First-principles data

| formula | symmetry | functional | ratio of absorption cross-section to particle volume for a small sphere suspended in water at wavelengths of 400 to 700 nm [μm²/μm³] | ratio of absorption cross-section to particle volume for a small sphere suspended in water at wavelengths of 700 to 1350 nm [μm²/μm³] |
|---|---|---|---|---|
| Y$_2$CuZn$_5$ | Cmcm, no. 63 | DFT (r2SCAN) | 26 | 3.5 |
| Li$_{13}$Sn$_5$ | P$\bar{3}$m1, no. 164 | DFT (r2SCAN) | 13 | 12 |
| Ba4Au3Ge | Pmm2 | DFT (r2SCAN) | 27 | 9.5 |
| Y$_2$RhP | Amm2, no. 38 | DFT (r2SCAN) | 14 | 5.4 |
| TiFe$_4$Pd | F$\bar{4}$3m, no. 216 | DFT (r2SCAN) | 14 | 3.4 |
| Ca12MgZn6 | Im-3 | DFT (r2SCAN) | 57 | 4.1 |
| Dy$_3$Ni$_6$Si$_2$ | Im$\bar{3}$m, no. 229 | DFT (r2SCAN) | 18 | 3.5 |
| RhIr$_2$ | P$\bar{3}$m1, no. 164 | DFT (r2SCAN) | 6.7 | 1.7 |